First-principles data

crystal & case & functional & remark & result \\
\hline
the reaction O2* → 2 O* on Ru/Si-terminated CsCl-type RuSi(110) precovered with 13.4 O per nm² & 0.97 nm² cell & harmonic transition-state theory on optB88-vdW//rev-vdW-DF2 & the same calculation in rev-vdW-DF2 missed its lab check on clean surfaces' barriers; the surface itself rearranges; the layer rearranges into a lower form than its reference; the layer has a lower arrangement that the search missed; the layer rearranges into a higher form than its reference, and a lower one may exist; may include a further rebuilding of the surface; the path may rise further; only an estimate, as no saddle converged & log10 of the backward rate constant in s⁻¹ (300 °C, per site at unit coverages) -16.0 \\
reaction cyclo[CH2CH2CH2CH2CH2CH2]* → cyclo[CH2CH2CH2CH2CH2CH]* + H* on Mo/N-terminated β-Mo2N(001) & - & harmonic transition-state theory on RPBE//rev-vdW-DF2 & - & log10 of the backward rate constant in s⁻¹ (300 °C, per site at unit coverages) 6.4; log10 of the reaction probability per collision from the gas (300 °C) -15.1 \\
surface reaction Hf(NH₂)Br(ads) → Hf(HBr)(NH)(ads) on HfN(100) with Hf/N termination & - & harmonic transition-state theory on rev-vdW-DF2 & this method missed its lab check on barriers; the program warned about an electronic state; a pose with a barely broken bond is lower; probably too high; only an estimate, as no saddle converged & log10 of the backward rate constant in s⁻¹ (300 °C) 12.2 \\
decomposition of I2* to 2 I* on Al-terminated Al₃Ti(110) & - & harmonic transition-state theory on r2SCAN+rVV10//rev-vdW-DF2 & the same calculation in rev-vdW-DF2 missed its lab check on barriers; no saddle, as the path falls straight to the products; a reactant or product has no intact minimum & log10 of the backward rate constant in s⁻¹ (300 °C, per site at unit coverages) 6.9 \\
scission of surface-bound CCN into surface-bound CN and a carbon adatom on the Ni/Si termination of NiSi(111) & - & harmonic transition-state theory on rev-vdW-DF2 & this method missed its lab check on barriers; the surface itself rearranges & log10 of the backward rate constant in s⁻¹ (300 °C, per site at unit coverages) 0.6 \\
the reaction SiH3N(CH3)2* → N(CH3)2* + SiH3* on Si-terminated NiSi2(111) & - & harmonic transition-state theory on RPBE//rev-vdW-DF2 & only an estimate, as no saddle converged & log10 of the backward rate constant in s⁻¹ (300 °C, per site at unit coverages) 1.5; log10 of the reaction probability per collision from the gas (300 °C) -10.4 \\
surface reaction SiF₄_ads → SiF₃_ads + F_ads on Mo(321) with 16.2 × 10¹⁴ cm⁻² of preadsorbed Si & slab area 1.11 × 10⁻¹⁴ cm² per cell & harmonic transition-state theory on rev-vdW-DF2 & this method missed its lab check on clean surfaces' barriers; the surface itself rearranges & log10 of the backward rate constant in s⁻¹ (300 °C, per site at unit coverages) 0.0 \\
the reaction acac* → CH3CCHC(CH3)O* + O* on Al-terminated θ-CuAl2(001) & acac: acetylacetonate & harmonic transition-state theory on optB88-vdW//rev-vdW-DF2 & the same calculation in rev-vdW-DF2 missed its lab check on barriers & log10 of the backward rate constant in s⁻¹ (300 °C, per site at unit coverages) 0.4 \\